tausonite (strontium titanium oxide) ((001) in-plane biaxial strain of +1%) was studied in PET-OMat-S (machine-learned potential), where its elastic strain energy equals 2.588 meV/atom and its average in-plane normal stress (+ tensile, − compressive) equals 3.303 GPa. Si7Ge4Sn3 in Cm (+3.6% biaxial strain in the (010) plane) was studied in PET-OMat-S (machine-learned potential), where its elastic strain energy equals 25.40 meV/atom and its average in-plane normal stress (+ tensile, − compressive) equals 4.429 GPa. Cs2PbO3 in Cmcm (+2% biaxial strain in the (001) plane) was studied in PBEsol, where its elastic strain energy equals 4.056 meV/atom and its average in-plane normal stress (+ tensile, − compressive) equals 1.571 GPa. Within PET-OMAD-S (machine-learned potential), Ru5Pt3 in No. 25 (uniaxially strained by +1% along [100]) is found to have an elastic strain energy of 1.608 meV/atom and a uniaxial tensile stress (negative in compression) of 3.625 GPa. Within GFN1-xTB (tight binding), Pb4SSe3 in P4/mmm (-3% uniaxial strain along [001]) is found to have an elastic strain energy of 22.48 meV/atom and a uniaxial tensile stress (negative in compression) of -10.04 GPa. Within MACE-MPA-0 (machine-learned potential), CoCuAl2 in P4/mmm (+1.5% uniaxial strain along [001]) is found to have an elastic strain energy of 0.761 meV/atom and a uniaxial tensile stress (negative in compression) of 1.273 GPa. ZnCu2 in No. 139 (+2% equibiaxial strain in (001), other strain components zero) was studied in revPBE (remark: doubtful), where its elastic strain energy equals 6.727 meV/atom. Within GFN1-xTB (tight binding), Bi3Te2Se in No. 156 ((0001) in-plane biaxial strain of -0.5%) is found to have an elastic strain energy of 0.267 meV/atom and an average in-plane normal stress (+ tensile, − compressive) of -0.281 GPa. Within PET-OMAD-S (machine-learned potential), ordered W0.5Mo0.5O3 in No. 35 (uniaxially strained by +1.5% along [001]) is found to have an elastic strain energy of 0.882 meV/atom and a uniaxial tensile stress (negative in compression) of 1.373 GPa. Within PET-MAD-S 1.6 (machine-learned potential), InBNSb in No. 156 ((11-20) in-plane biaxial strain of -0.75%) is found to have an elastic strain energy of 1.352 meV/atom and an average in-plane normal stress (+ tensile, − compressive) of -1.641 GPa. Within PBEsol, BaPbSn2O6 in No. 38 ((001) in-plane biaxial strain of +0.5%) is found to have an elastic strain energy of 0.615 meV/atom and an average in-plane normal stress (+ tensile, − compressive) of 1.446 GPa. Within SevenNet-l3i5 (machine-learned potential), Fe5Co3Ni2 in No. 65 ((001) in-plane biaxial strain of +1%) is found to have an elastic strain energy of 1.299 meV/atom and an average in-plane normal stress (+ tensile, − compressive) of 1.762 GPa.